First-principles data

BaSrY$_2$Al$_2$Ti$_2$O$_{12}$ in Cm, no. 8 by r²SCAN => bulk modulus B 185 GPa
Sc$_2$Mg$_6$N in P$\bar{3}$1m, no. 162 by r²SCAN => bulk modulus B 54 GPa